compound; space group; case; theory; orientationally averaged effective hole mass (harmonic average) [mₑ]
ScZn3AlO6; R3m; at 3 GPa; LDA; 1.115